DFT results

crystal & symmetry & system & functional & remark & surface energy σ [J m⁻²] \\
\hline
TiSiGe & P2/c & (001)-oriented surface, 4.2 Å film & DFT (PBEsol) & - & 1.95 \\
Li4CaSb2 & R-3m & (10-11) surface, 7.9 Å film & HSE06 hybrid DFT & - & 0.58 \\
Sn5CdSe6 & C2/m & (010)-oriented surface, 18.8 Å film & r2SCAN meta-GGA & - & 0.30 \\
Mo3W2Ta3 & Immm & (100)-oriented surface, 4.8 Å film & BLYP & doubtful: it includes the strain energy of another functional's geometry & 3.02 \\
ordered Sr0.5Ca0.5AgAs & P-3m1 & (11-20)-oriented surface, 11.1 Å film & r2SCAN meta-GGA & - & 0.83 \\
Al5PdCo4 & P4/mmm & (101)-oriented surface, 5.5 Å film & r2SCAN+rVV10 & doubtful: it includes the strain energy of another functional's geometry & 2.58 \\
TiAs2-type HfSb2 & - & (010)-oriented surface, 11.2 Å film & SG4 & doubtful: it includes the strain energy of another functional's geometry & 1.07 \\
Ti3VCN3 & R3m & (11-20) surface, 7.4 Å film & r2SCAN meta-GGA & - & 3.00 \\
CuPdHf & P4/mmm & (110)-oriented surface, 9.5 Å film & MACE-MPA-0 (machine-learned potential) & - & 1.42 \\
Ga6PAs5 & C2 & (100)-oriented surface, 11.9 Å film & HSE12 & doubtful: it includes the strain energy of another functional's geometry & 0.70 \\
Ca2In2Bi3 & C2/m & (100) surface, 8.1 Å film & r2SCAN+D3(BJ)+SOC & doubtful: it includes the strain energy of another functional's geometry & 0.58 \\
Al3NiPtRu & P4mm & (110)-oriented surface, 4.3 Å film & DFT (PBEsol) & - & 1.97 \\
Cu3LaP2 & C2/m & (100)-oriented surface, 19.8 Å film & HISS & doubtful: it includes the strain energy of another functional's geometry & 1.62 \\
LaScRhSi2 & I-4m2 & (100) surface, 4.2 Å film & DFT (PBEsol) & - & 1.43 \\
Hf5In3 & P4/mmm & (110) surface, 6.5 Å film & r2SCAN+D3(BJ) & doubtful: it includes the strain energy of another functional's geometry & 1.91 \\
Cu4Ag2Ni & R3m & (11-20)-oriented surface, 6.6 Å film & EAM (force field) & - & 1.35 \\
AcHO2 & P2_1/m & (100)-oriented surface, 8.7 Å film & r2SCAN+D3(BJ)-ATM & doubtful: it includes the strain energy of another functional's geometry & 0.64 \\
PtSr2Ba3 & Immm & (010)-oriented surface, 12.3 Å film & HSE06 hybrid DFT & doubtful: it includes the strain energy of another functional's geometry & 0.32 \\
Ni4Cr & I4/m & (001)-oriented surface, 5.2 Å film & MEAM (force field) & - & 1.93 \\
Au4In2Sb & R-3m & (0001) surface, 13.2 Å film & DFT-LDA & doubtful: it includes the strain energy of another functional's geometry & 1.39 \\
AlZnY4 & P4/mmm & (101)-oriented surface, 10.1 Å film & DFT (PBEsol) & - & 1.38 \\
CuAuPt4 & P4/mmm & (110)-oriented surface, 9.8 Å film & HSE06 hybrid DFT & doubtful: it includes the strain energy of another functional's geometry & 1.81 \\
Ga4BP4Sb & R3m & (11-20)-oriented surface, 7.6 Å film & r2SCAN+D4 & - & 0.63 \\
Al5Ni3Ru2 & Cmmm & (100)-oriented surface, 8.1 Å film & PET-OMat-S (machine-learned potential) & - & 1.90 \\